Relaxed structures from a DFT study of rock-salt MgO with 2 Ti for Mg and 4 Li for Mg in 16 formula units; lowest arrangement found, stress-free

They can include metastable forms, forms that only their symmetry keeps from distorting, and reference structures, such as a clean host or a free molecule. Many lattices were held, and may come from another functional. Learned potentials proposed many of the starting structures, and made any amorphous part.

A crystal, started in the rock salt structure (4 Li, 10 Mg, 16 O and 2 Ti atoms), loosely relaxed in PBEsol with the lattice free:
32
Lattice="4.1887 4.2222 4.1557 4.1984 4.2164 -4.1596 -4.1826 4.2103 -4.1499" pbc="T T T"
O -2.055 6.312 -6.223
Mg -0.061 6.336 -6.226
Li 2.073 8.42 -6.173
O 2.099 4.279 -4.174
Mg 2.157 6.344 -4.193
Mg 0.073 8.443 -4.181
Mg 4.156 8.369 -4.172
Mg 4.19 4.271 -4.145
O 0.048 6.313 -4.057
O 4.187 6.32 -4.135
O 2.105 8.376 -4.131
Li 2.08 10.491 -4.067
Mg 2.11 4.134 -2.103
O 4.167 4.21 -2.08
O 0.039 4.371 -2.084
Ti -0.137 6.281 -2.109
Mg 4.271 6.289 -2.118
O -1.98 6.351 -2.072
O 0.002 8.274 -2.079
O 4.213 8.424 -2.073
Mg 6.286 8.432 -2.061
Mg 2.102 8.506 -2.109
Li 0.145 2.116 -2.006
O 2.042 6.317 -2.002
Li 2.01 2.092 -0.095
O 0.104 6.32 -0.087
O 2.101 4.364 0.003
O 4.067 6.325 -0.043
O 2.107 8.268 -0.035
Mg 4.227 8.413 0
Ti 2.161 6.358 0.074
O 2.024 6.289 1.97

A crystal, started in the rock salt structure (Li2Mg5TiO8), loosely relaxed in PBEsol with the lattice free:
{"group": "C2/m", "cell": {"a": 11.794, "b": 8.438, "c": 8.276, "beta": 134.34}, "sites": [["Li", "4i", 0.1086, 0.5, 0.4928], ["Li", "4i", 0.1195, 0.5, 0.9857], ["Mg", "4i", 0.134, 0, 0.009], ["Mg", "8j", 0.1198, 0.2533, 0.2417], ["Mg", "8j", 0.1275, 0.2609, 0.7555], ["O", "4i", 0.1123, 0, 0.7261], ["O", "4i", 0.1162, 0, 0.2541], ["O", "4i", 0.1279, 0.5, 0.7522], ["O", "4i", 0.143, 0.5, 0.2679], ["O", "8j", 0.1245, 0.2439, 0.0003], ["O", "8j", 0.1257, 0.2332, 0.5], ["Ti", "4i", 0.137, 0, 0.5097]]}

A crystal, started in the rock salt structure (4 Li, 10 Mg, 16 O and 2 Ti atoms), loosely relaxed in PBEsol with the lattice free:
32
Lattice="4.1545 4.2178 4.2084 4.1427 4.2109 -4.1897 -4.1611 4.2176 -4.2015" pbc="T T T"
O 1.97 6.391 -6.288
O 0.007 8.311 -6.349
O -1.977 6.35 -6.238
O -0.063 6.354 -4.309
O 2.093 4.298 -4.207
O -2.073 4.396 -4.25
Mg 2.101 6.334 -4.193
O 2.093 8.399 -4.246
O 4.166 10.563 -4.134
O -2.018 6.323 -2.297
Mg 2.092 4.291 -2.173
O 2.056 6.356 -2.16
Mg 2.078 8.417 -2.158
Ti 4.231 10.535 -2.24
O 0.001 4.247 -2.136
Mg -2.063 4.268 -2.119
Mg 0.038 6.379 -2.094
O 0.036 8.461 -2.137
O 4.135 8.622 -2.147
Li 4.102 6.369 -1.997
O 0.109 2.142 -0.116
O 2.084 4.084 -0.094
Mg -0.004 4.25 -0.054
Li 2.182 6.345 -0.135
Li 6.15 6.404 -0.088
Mg 4.215 8.368 -0.054
Ti 2.052 2.173 0.042
Mg 4.182 4.337 -0.022
O 4.154 6.353 -0.012
Mg 4.137 6.327 1.983
Li 2.118 4.218 2.132
Mg 4.122 4.243 4.121

A crystal, started in the rock salt structure (Li2Mg5TiO8), loosely relaxed in PBEsol with the lattice free:
{"group": "F222", "cell": {"a": 8.401, "b": 11.818, "c": 11.825}, "sites": [["Li", "8f", 0, 0.114, 0], ["Li", "8h", 0.25, 0.25, 0.133], ["Mg", "8h", 0.25, 0.25, 0.6244], ["Mg", "16k", 0.0065, 0.1251, 0.2443], ["Mg", "16k", 0.2443, 0.0025, 0.1257], ["O", "8g", 0, 0, 0.1276], ["O", "8g", 0, 0, 0.3827], ["O", "8i", 0.25, 0.1212, 0.25], ["O", "8i", 0.25, 0.1268, 0.75], ["O", "16k", 0.004, 0.2417, 0.6217], ["O", "16k", 0.2297, 0.1226, 0.5029], ["Ti", "8f", 0, 0.1363, 0.5]]}

A crystal, started in the rock salt structure (Li2Mg5TiO8), loosely relaxed in PBEsol with the lattice free:
{"group": "Fmm2", "cell": {"a": 8.375, "b": 11.822, "c": 11.828}, "sites": [["Li", "8b", 0.25, 0.25, 0.2466], ["Li", "8c", 0, 0.114, 0.374], ["Mg", "8b", 0.25, 0.25, 0.0018], ["Mg", "8c", 0, 0.1241, 0.6199], ["Mg", "8c", 0, 0.1256, 0.1315], ["Mg", "8d", 0.2429, 0, 0.2486], ["Mg", "8d", 0.2463, 0, 0.5001], ["O", "4a", 0, 0, 0.2474], ["O", "4a", 0, 0, 0.5023], ["O", "4a", 0, 0, 0.757], ["O", "4a", 0, 0, 0.9921], ["O", "8c", 0, 0.2404, 0.7526], ["O", "8c", 0, 0.2431, 0.9964], ["O", "16e", 0.2302, 0.1232, 0.8767], ["O", "16e", 0.2499, 0.1239, 0.6224], ["Ti", "8c", 0, 0.1367, 0.8699]]}

A crystal, started in the rock salt structure (Li2Mg5TiO8), relaxed in PBEsol with the lattice free:
{"group": "C2/m", "cell": {"a": 8.392, "b": 11.825, "c": 7.234, "beta": 125.27}, "sites": [["Li", "4g", 0, 0.128, 0], ["Li", "4i", 0.1087, 0, 0.7286], ["Mg", "4g", 0, 0.3724, 0], ["Mg", "8j", 0.1237, 0.2444, 0.7498], ["Mg", "8j", 0.2434, 0.1258, 0.4983], ["O", "4h", 0, 0.1276, 0.5], ["O", "4h", 0, 0.383, 0.5], ["O", "4i", 0.106, 0.5, 0.249], ["O", "4i", 0.1487, 0, 0.2581], ["O", "8j", 0.1271, 0.2526, 0.2526], ["O", "8j", 0.2388, 0.3781, 0.983], ["Ti", "4i", 0.1459, 0.5, 0.7735]]}

A crystal, started in the rock salt structure (Li2Mg5TiO8), relaxed in r2SCAN+rVV10 with the lattice free:
{"group": "C2/m", "cell": {"a": 8.353, "b": 11.777, "c": 7.206, "beta": 125.27}, "sites": [["Li", "4g", 0, 0.1283, 0], ["Li", "4i", 0.1087, 0, 0.729], ["Mg", "4g", 0, 0.3721, 0], ["Mg", "8j", 0.1238, 0.2442, 0.7499], ["Mg", "8j", 0.2427, 0.1259, 0.4982], ["O", "4h", 0, 0.1278, 0.5], ["O", "4h", 0, 0.3824, 0.5], ["O", "4i", 0.1066, 0.5, 0.2488], ["O", "4i", 0.1476, 0, 0.2581], ["O", "8j", 0.1272, 0.2526, 0.2529], ["O", "8j", 0.2391, 0.3776, 0.9839], ["Ti", "4i", 0.1462, 0.5, 0.7738]]}

A crystal, started in the rock salt structure (Li2Mg5TiO8), relaxed in LDA with the lattice free:
{"group": "C2/m", "cell": {"a": 8.293, "b": 11.688, "c": 7.152, "beta": 125.32}, "sites": [["Li", "4g", 0, 0.128, 0], ["Li", "4i", 0.1079, 0, 0.7287], ["Mg", "4g", 0, 0.3723, 0], ["Mg", "8j", 0.124, 0.2442, 0.7501], ["Mg", "8j", 0.2429, 0.1257, 0.4982], ["O", "4h", 0, 0.1273, 0.5], ["O", "4h", 0, 0.3828, 0.5], ["O", "4i", 0.1065, 0.5, 0.2489], ["O", "4i", 0.1466, 0, 0.2573], ["O", "8j", 0.1269, 0.2524, 0.2525], ["O", "8j", 0.2397, 0.3777, 0.9843], ["Ti", "4i", 0.1463, 0.5, 0.7737]]}
